First-principles data

r²SCAN run on CaPt2Sn2 in P4/nmm finished: electron occupation of the 5d subshell per platinum atom = 9.2, barycentre of the filled part of the Pt 5d band referenced to the Fermi energy = -3.55 eV, electron occupation of the 5s subshell per tin atom = 1.5, barycentre of the filled part of the Sn 5s band referenced to the Fermi energy = -7.92 eV, electron occupation of the 5p subshell per tin atom = 2.9, barycentre of the filled part of the Sn 5p band referenced to the Fermi energy = -3.52 eV
HSE run on orthorhombic potassium pentafluorobismuthate(III) (K2BiF5) in Pnma, no. 62 finished: calculated minimum vertical gap between the valence and conduction bands = 6.19 eV, calculated fundamental gap including spin–orbit effects = 5.50 eV, calculated smallest direct gap including spin–orbit coupling (SOC) = 5.50 eV
r²SCAN run on tetragonal Ta4Pt5Zn in P4/mmm, no. 123 finished: EFG tensor eigenvalue Vzz for Zn = -0.02 ×10²¹ V/m²
r²SCAN + SOC run on AcGaWO6 in P312 finished: valence-band spin splitting = 170 meV, spin-splitting energy ΔE (CB) = 3 meV, k-linear conduction-band spin-splitting coefficient = 0.12 eV Å